TlAcCl in R-3m
functional: r2SCAN + SOC
energy separation between the VBM and the split-off band: 0.87 eV
VB spin splitting: 0.00 meV
valence-band spin-splitting strength α<sub>v</sub>: 0.00 eV Å
CB spin splitting: 0.00 meV
spin-splitting strength α in the conduction band: 0.00 eV Å

LiMgPdSn-type TiFeCoAl
functional: r2SCAN + SOC
energy separation between the VBM and the split-off band: 0.015 eV
VB spin splitting: 0.00 meV
CB spin splitting: 0.00 meV